DFT results

compound; space group; theory; result
rhombohedral NiPd2Ge4; R-3m; r2SCAN meta-GGA; "small-sphere absorption in water over the 400–700 nm range 14 μm²/μm³; small-sphere absorption in water over the 700–1350 nm range 4.6 μm²/μm³"
tetragonal La2Pt3InGa4; P-4m2; r2SCAN meta-GGA; N(EF) 0.49 per eV per atom
tetragonal LaTc2Si2B; P4/mmm; r2SCAN meta-GGA; "imaginary dielectric function ε2 (interband only) at 3 eV 11; imaginary dielectric function ε2 (interband only) at 5 eV 12"
orthorhombic Y3InS; Pnma; r²SCAN+rVV10; cell volume per atom 26 Å³/atom
orthorhombic LiRuO2; Pnnm; r2SCAN meta-GGA; "saturation magnetic polarisation Js 0.057 T; P(EF) -5 %"
C12H8AgF6N6P; P-1; r²SCAN+SOC; "spin-orbit-induced spin splitting in the valence band 0.00 meV; k-linear spin-splitting coefficient of the valence band 0.00 eV Å; conduction-band spin splitting 0.00 meV; conduction band spin splitting parameter αc 0.00 eV Å"
monoclinic K2CeCl8; C2/m; r²SCAN+rVV10; "mean net atomic charge of K from Bader analysis 0.88 e; mean net atomic charge of Ce from Bader analysis 2.22 e; mean net atomic charge of Cl from Bader analysis -0.50 e"
orthorhombic Cs8As2Te; Immm; r²SCAN+rVV10; "n(Te 5s) per atom summed over filled states 1.8; band center ε_5s − E_VBM of occupied Te states -10.60 eV; n(Te 5p) per atom summed over filled states 5.4; band center ε_5p − E_VBM of occupied Te states -2.13 eV"
Zr4PdGa; I422; r2SCAN meta-GGA; "intensity reflection coefficient at 450 nm 55 %; intensity reflection coefficient at 550 nm 55 %; intensity reflection coefficient at 633 nm 59 %; intensity reflection coefficient at 650 nm 61 %"
monoclinic AsO2; C2/c; r²SCAN shifted to the HSE06 gap; "refractive index at 589 nm for light polarized along b 2.16; refractive index at 589 nm in a direction 33° from the a axis 2.23; refractive index at 19° from [001] at a wavelength of 589 nm 2.35"
tetragonal Cs2HgF4; I4/mmm; r2SCAN meta-GGA; "mean net atomic charge of Cs from Bader analysis 0.92 e; mean net atomic charge of Hg from Bader analysis 1.28 e; mean net atomic charge of F from Bader analysis -0.78 e"
triclinic In2(C2O4)(SeO3)2·4H2O; P-1; r²SCAN+rVV10 shifted to the HSE06 gap; "RI at 589 nm (vibration direction 23° from b) 1.63; refractive index at 589 nm in a direction 31° from the a axis 1.75; refractive index at 22° from [001] at a wavelength of 589 nm 1.82"
Ca2MoN3; P-1; r2SCAN meta-GGA; "mean Ca Bader volume 12.9 Å^3; mean Mo Bader volume 12.8 Å^3; mean N Bader volume 17.3 Å^3"
cubic Ti2MnPt; Fm-3m; r2SCAN meta-GGA; "site-projected magnetic moment of Ti -0.74 μB; site-projected magnetic moment of Mn 2.86 μB; site-projected magnetic moment of Pt 0.18 μB"
tetragonal Sc2NiCu; P4/mmm; r2SCAN meta-GGA; "hyperbolic spectral bandwidth Δ(ħω) 0.00 eV; avg. Im ε_inter for λ from 800 to 2500 nm 12"
tetragonal Pt6CuSb; P4/mmm; r2SCAN meta-GGA; ρλ product along the least favorable axis 12.0 ×10⁻¹⁶ Ω m²